r²SCAN predicts that a (113)-oriented surface of Ba2PdSn6 in Amm2 has a surface energy σ of 0.52 J/m^2. r2SCAN+U gives CuVO(SeO3)2 in P2_1/c a shear modulus of 21 GPa and a Young modulus of 51 GPa. r2SCAN, for one domain at 0 K predicts that ZnGa2GeN4 in I-42m has an absolute c-axis piezoelectric strain coefficient d_33 of 0.0 pC/N. Boltzmann equation in r2SCAN predicts that CdSiN2 in Pna21 has a wave-like tunneling fraction of the lattice thermal conductivity at 300 K calculated with r2SCAN of 1.03 %, a κ_L anisotropy (max/min) at 300 K from the r²SCAN phonon BTE of 1.19, a lowest directional κ_L at 300 K (r2SCAN, phonon BTE) of 23.93 W/m·K, a r2SCAN average phonon linewidth-to-frequency ratio at 300 K of 0.9 % and an average lattice thermal conductivity at 300 K from the Boltzmann transport equation with r2SCAN of 26.49 W/m·K. Boltzmann equation in r2SCAN predicts that Al2CS in I-42d has a ratio of coherence conductivity κ_c to total lattice thermal conductivity κ_L at 300 K (BTE with the r2SCAN functional) of 0.40 %, a κ_L anisotropy (max/min) at 300 K from the r²SCAN phonon BTE of 1.12, a lowest directional κ_L at 300 K (r2SCAN, phonon BTE) of 62.20 W/m·K, an average phonon broadening relative to mode frequency at 300 K from the BTE with the r2SCAN functional of 0.29 % and a directionally averaged lattice contribution to the thermal conductivity at 300 K (DFT, r2SCAN) of 64.62 W/m·K. r²SCAN gives Sc6CN2 in C2/m a width of the spectral range with hyperbolic behavior of 0.00 eV, a CIELAB chroma of 16, a CIE L* of 65, a colour coordinate a* of 9, a yellowness (b*) of 14 and a smallest principal plasma frequency ħω_p of 1.45 eV. G₀W₀@r2SCAN gives LiSn4S8 in R-3m a Fermi-level band narrowing in r2SCAN-based single-shot GW of -7 %, an occupied bandwidth from G₀W₀ on top of r²SCAN of 1.19 eV and a quasiparticle renormalization factor Z at E_F from G₀W₀ on top of r²SCAN of 0.641. r²SCAN predicts that Ag2SiO3 (silver metasilicate) in P2_12_12_1 has a density of 6.01 g/cm3, a decomposition energy ΔE_d (compound minus competing phases) of 13 meV/atom and a cohesive energy (E_coh) of 4.71 eV/atom. Measurements on it find a density of 6070 kg/m³ (orthorhombic). r²SCAN predicts that defect chalcopyrite zinc gallium sulfide in I-4 has a κ_L along the highest-κ direction at 300 K (r2SCAN, BTE) of 18.30 W/m·K. r2SCAN+rVV10 predicts that Ba(SH)Br in P6_3mc has a density of 3.59 g/cm3, a decomposition energy ΔE_d (compound minus competing phases) of 51 meV/atom and a cohesive energy (E_coh) of 3.90 eV/atom. HSE predicts that Al2SiS in I-42d has a net magnetization of 0.00 μ_B/atom. phonons alone in r2SCAN, at 300 K predicts that Ca2PdCu in P2_1/m has an electron MFP at 300 K from r²SCAN of 21.7 nm. Boltzmann equation in the hybrid HSE06 gives monoclinic bismuth manganese trioxide in C2/c (temperature: 300) a mean frequency-normalised phonon linewidth at 300 K from HSE06 Boltzmann transport of 3.42 % and a fractional contribution of the wave-like channel to κ_ph at T = 300 K (BTE, HSE06 force constants) of 21.78 %. r²SCAN gives Ac2BiTe in Pmmn a signed spin polarisation of the current (majority +, minority −) of 0.00 %, a smallest unscreened plasma frequency for any polarisation direction of 3.38 eV, a maximum directional plasma frequency ω_p,max of 3.98 eV, a resistivity scaling figure of merit ρ_0 × λ of 26.8 10⁻¹⁶ Ω m², a (ρλ)_min (best transport axis) of 22.5 10⁻¹⁶ Ω m² and a highest ρλ among the transport axes of 30.4 10⁻¹⁶ Ω m². r2SCAN+DMFT at 600 K with no U on the anions, paramagnetic, from the conductivity under 0.5 eV predicts that RuVO4 in Cmmm (double counting: following, bands: r2scan, kelvin: 600, wavelength: 633) has an effective plasma frequency ω_p from the DMFT optical spectral weight below 0.5 eV of 3.17 eV. r2SCAN's bands fitted to HSE06's (with spin-orbit coupling) predicts that Cd2ZnS3 in Cmc21 (temperature: 600, bands: hse06, carriers: electrons, doping: 19) has an E_g used (HSE06+SOC) of 2.52 eV.